Computed values

crystal, symmetry, system, theory, remark, result
BeY3CrS7, P63, "Sb substituting for S (site 2 of 3), 1 in 14", TASK, not the ground state, net spin moment of the cell 5 μB; largest spin moment on one atom 3.389 μB
stannite CZGS, No. 121, "iridium-on-copper substitution, on 1 of 8 sublattice sites", r2SCAN, "doubtful: the moment doesn't fit the electron count, so bands are partly filled on this k-mesh", net spin moment of the cell 1.113 μB; largest spin moment on one atom 0.505 μB
monoclinic Al2Cu2SSe3, No. 5, "cobalt-on-copper substitution, 8.33% Co doping", r2SCAN, -, net spin moment of the cell 2 μB; largest spin moment on one atom 1.798 μB
rhombohedral Ga7Te10, No. 155, "carbon-on-gallium substitution (site 1 of 3), on 1 of 14 sublattice sites", r2SCAN, doubtful, net spin moment of the cell 0.500 μB; largest spin moment on one atom 0.077 μB
orthorhombic AgNaF4, No. 69, "calcium-on-sodium substitution, on 1 of 4 sublattice sites", PBEsol, doubtful: it relaxed to a cell whose proportions differ from the given one's by over 8%, net spin moment of the cell 1 μB; largest spin moment on one atom 0.127 μB
delafossite CuLaO2, No. 166, "cadmium-on-lanthanum substitution, on 1 of 8 sublattice sites", LDA, -, net spin moment of the cell 0.988 μB; largest spin moment on one atom 0.087 μB
KLiCrO4, I-4, "Ta substituting for Cr, 1 in 4", MS0, -, net spin moment of the cell 1.001 μB
orthorhombic NbCl2BrI, No. 71, "neutral interstitial copper atom, supercell size: 30 atoms", r2SCAN+D3(BJ), -, net spin moment of the cell 1 μB; largest spin moment on one atom 0.239 μB
Ca8AuBi5, I-4, "neutral Bi-on-Ca antisite (site 2 of 2), 28-atom cell", SCAN+rVV10, -, net spin moment of the cell 0.999 μB; largest spin moment on one atom 0.092 μB
trigonal LuLaCs2S4, No. 164, "hafnium-on-lanthanum substitution, on 1 of 4 sublattice sites", LDA, doubtful, net spin moment of the cell 0.296 μB; largest spin moment on one atom 0.052 μB
InAlB2P4, Pmm2, "neutral P vacancy (site 1 of 3), 32-atom cell", optB88-vdW, -, net spin moment of the cell 1 μB; largest spin moment on one atom 0.200 μB
Th2S2SeH2, -, "bismuth-on-selenium substitution in a sheet, on 1 of 4 sublattice sites", HSE06, -, net spin moment of the cell 1 μB; largest spin moment on one atom 0.396 μB
Mg3Nb6O11, P-3m1, "Zr substituting for Nb, 1 in 12", PBEsol, "doubtful: the moment doesn't fit the electron count, so bands are partly filled on this k-mesh", net spin moment of the cell 0.875 μB; largest spin moment on one atom 0.083 μB
hexagonal magnesium boron nitride, No. 194, "selenium-on-boron substitution, 25% Se doping", HSE06, doubtful, net spin moment of the cell 0.500 μB; largest spin moment on one atom 0.110 μB
tetragonal ordered MgS0.8Se0.2, No. 139, "gold-on-magnesium substitution (next to 2 S and 4 Se), on 1 of 25 sublattice sites", DSH, doubtful, net spin moment of the cell 0.500 μB; largest spin moment on one atom 0.135 μB
C, Fd-3m, "Cl substituting for C, 1 in 54", PBEsol+D3(BJ), doubtful, net spin moment of the cell 0.331 μB; largest spin moment on one atom 0.035 μB
monoclinic cesium plutonyl chloride, No. 12, "nitrogen-on-oxygen substitution, 12.5% N doping", HLE17, -, net spin moment of the cell 9.023 μB; largest spin moment on one atom 3.558 μB
monoclinic V2AgScO7, No. 5, "molybdenum-on-vanadium substitution, on 1 of 6 sublattice sites", WC, -, net spin moment of the cell 1 μB; largest spin moment on one atom 0.573 μB
monoclinic AlWO4, No. 12, "vanadium-on-tungsten substitution, on 1 of 6 sublattice sites", AK13, -, net spin moment of the cell 1 μB; largest spin moment on one atom 1.057 μB
rhombohedral Ni4BaO8, No. 166, "manganese-on-nickel substitution (site 1 of 2), on 1 of 8 sublattice sites", PBEsol, -, net spin moment of the cell 6.426 μB; largest spin moment on one atom 2.416 μB
orthorhombic AlGa3P2As2, No. 42, "neutral arsenic vacancy, supercell size: 32 atoms", r2SCAN, -, net spin moment of the cell 1 μB; largest spin moment on one atom 0.103 μB
CuBO2, I-42d, "Pb substituting for B, 1 in 10", r2SCAN, -, net spin moment of the cell 1 μB; largest spin moment on one atom 0.289 μB
alpha-copper gallium oxide, -, "sodium-on-gallium substitution, 25% Na doping", r2SCAN+D4, -, net spin moment of the cell 2 μB; largest spin moment on one atom 0.339 μB
Ca2MnWN4, Pmn21, "neutral Mn-on-Ca antisite, 32-atom cell", PBEsol, -, net spin moment of the cell 5 μB; largest spin moment on one atom 3.768 μB
trigonal AlGa7Te3Se5, No. 156, "chlorine-on-selenium substitution (site 4 of 5), 6.67% Cl doping", rVV10, doubtful, net spin moment of the cell 0.213 μB; largest spin moment on one atom 0.016 μB
rhombohedral bismuth sodium titanate, No. 146, "neutral sodium vacancy, supercell size: 40 atoms", PBEsol, doubtful, net spin moment of the cell 0.999 μB
Fr2AgInCl6, Fm-3m, "neutral Cl vacancy, 40-atom cell", r2SCAN, "doubtful: the moment doesn't fit the electron count, so bands are partly filled on this k-mesh", net spin moment of the cell 0.750 μB; largest spin moment on one atom 0.205 μB
monoclinic In2Cs4SeCl9, No. 8, distant dopant pair, PBEsol, -, net spin moment of the cell 2 μB; largest spin moment on one atom 0.590 μB; interaction energy of the pair (negative for attraction) -0.396 eV
Zn2GeSiN4, I-4, "Bi substituting for Ge, 1 in 4", PBEsol, "doubtful: the moment doesn't fit the electron count, so bands are partly filled on this k-mesh", net spin moment of the cell 0.777 μB; largest spin moment on one atom 0.118 μB
thortveitite-type scandium pyrogermanate, No. 12, "vanadium-on-germanium substitution, 12.5% V doping", r2SCAN+D3(BJ)-ATM, -, net spin moment of the cell 1 μB; largest spin moment on one atom 0.777 μB
monoclinic Al2Ga2P3As, No. 6, "neutral phosphorus vacancy (site 3 of 3), supercell size: 32 atoms", LDA, doubtful, net spin moment of the cell 0.333 μB; largest spin moment on one atom 0.050 μB
tetragonal Fe2Ge3, No. 116, "bismuth-on-germanium substitution (5-fold site), on 1 of 24 sublattice sites", r2SCAN+rVV10, doubtful, net spin moment of the cell 0.018 μB; largest spin moment on one atom 2.038 μB